Computed values

Task: estimate the HSE06 + Boltzmann transport with a constant mean free path result for Nb5Te4 in No. 87 (r2SCAN structure) (remark: the same calculation in r2SCAN missed its lab check; the mean Hall coefficient's sign depends on the scattering that is assumed).
Answer: 295 K ordinary Hall coeff. (low field, B along a, − for electrons, + for holes) 0.551 ×10⁻¹⁰ m³/C, normal Hall coefficient at 295 K in a weak magnetic field parallel to c (negative for n-type conduction) -0.375 ×10⁻¹⁰ m³/C and directionally averaged low-field Hall coefficient R0 at T = 295 K 0.242 ×10⁻¹⁰ m³/C

Q: What does PBEsol + Boltzmann transport with electron-phonon scattering give for Cu3Au-type LiAu3 (remark: the same calculation in r2SCAN missed its lab check on Hall coefficients for a constant mean free path; may not be converged)?
A: The low-field Hall coefficient R0 at T = 295 K is 0.023 ×10⁻¹⁰ m³/C.

Q: What does r²SCAN + Boltzmann transport with a constant relaxation time give for LaCuSb2 in No. 129 (r2SCAN structure) (remark: this method missed its lab check on Hall coefficients for a constant mean free path; without dispersion, so weakly bound layers or chains may lie too far apart; the mean Hall coefficient's sign depends on the scattering that is assumed; so anisotropic that a polycrystal's value can lie far from the mean)?
A: The 295 K ordinary Hall coeff. (low field, B along a, − for electrons, + for holes) is -3.96 ×10⁻¹⁰ m³/C, the normal Hall coefficient at 295 K in a weak magnetic field parallel to c (negative for n-type conduction) is 1.17 ×10⁻¹⁰ m³/C and the directionally averaged low-field Hall coefficient R0 at T = 295 K is -2.25 ×10⁻¹⁰ m³/C.

Q: What does r²SCAN with spin–orbit coupling + Boltzmann transport with a constant relaxation time give for K2Mg5Sn3 in No. 139 (r2SCAN structure) (remark: the same calculation in r2SCAN missed its lab check on Hall coefficients for a constant mean free path; a component's sign depends on the scattering that is assumed; so anisotropic that a polycrystal's value can lie far from the mean)?
A: The 295 K ordinary Hall coeff. (low field, B along a, − for electrons, + for holes) is -4.52 ×10⁻¹⁰ m³/C, the normal Hall coefficient at 295 K in a weak magnetic field parallel to c (negative for n-type conduction) is 37.3 ×10⁻¹⁰ m³/C and the directionally averaged low-field Hall coefficient R0 at T = 295 K is 9.43 ×10⁻¹⁰ m³/C.

Task: estimate the HSE06 + Boltzmann transport with a constant mean free path result for C49 HfGe2 (r2SCAN structure, axes c < a < b) (remark: the same calculation in r2SCAN missed its lab check; so anisotropic that a polycrystal's value can lie far from the mean).
Answer: 295 K ordinary Hall coeff. (low field, B along a, − for electrons, + for holes) -27.8 ×10⁻¹⁰ m³/C, ordinary low-field Hall coefficient RH for B ∥ b at 295 K (negative for electrons) -8.39 ×10⁻¹⁰ m³/C, normal Hall coefficient at 295 K in a weak magnetic field parallel to c (negative for n-type conduction) -28.4 ×10⁻¹⁰ m³/C and directionally averaged low-field Hall coefficient R0 at T = 295 K -21.5 ×10⁻¹⁰ m³/C

Task: estimate the LAK + Boltzmann transport with a constant relaxation time result for SrPtGe3 in No. 107 (r2SCAN structure) (remark: the same calculation in r2SCAN missed its lab check on Hall coefficients for a constant mean free path).
Answer: 295 K ordinary Hall coeff. (low field, B along a, − for electrons, + for holes) 2.87 ×10⁻¹⁰ m³/C, normal Hall coefficient at 295 K in a weak magnetic field parallel to c (negative for n-type conduction) 5.19 ×10⁻¹⁰ m³/C and directionally averaged low-field Hall coefficient R0 at T = 295 K 3.64 ×10⁻¹⁰ m³/C

Task: estimate the r²SCAN + Boltzmann transport with a constant mean free path result for L10 CuAu in P4/mmm (r2SCAN structure) (remark: this method missed its lab check; the lattice has imaginary phonons at 295 K in one or more functionals).
Answer: 295 K ordinary Hall coeff. (low field, B along a, − for electrons, + for holes) -0.587 ×10⁻¹⁰ m³/C, normal Hall coefficient at 295 K in a weak magnetic field parallel to c (negative for n-type conduction) -0.551 ×10⁻¹⁰ m³/C and directionally averaged low-field Hall coefficient R0 at T = 295 K -0.575 ×10⁻¹⁰ m³/C

Task: estimate the PBEsol + Boltzmann transport with electron-phonon scattering result for hcp Ca in P63/mmc (remark: the same calculation in r2SCAN missed its lab check on Hall coefficients for a constant mean free path; the functionals disagree on the Hall coefficient's sign).
Answer: 295 K ordinary Hall coeff. (low field, B along a, − for electrons, + for holes) 0.989 ×10⁻¹⁰ m³/C, normal Hall coefficient at 295 K in a weak magnetic field parallel to c (negative for n-type conduction) 2.31 ×10⁻¹⁰ m³/C, directionally averaged low-field Hall coefficient R0 at T = 295 K 1.43 ×10⁻¹⁰ m³/C and phonon-limited Hall mobility at 295 K from direction-averaged transport coefficients 17 cm²/Vs